Simulation summary

Ni11Mn3O16 (C2/m, no. 12) | r2SCAN+U | formation energy -1.4 eV per atom
CsNaLu2Te4 (P63/mmc) | r2SCAN+rVV10 | bulk modulus 34 GPa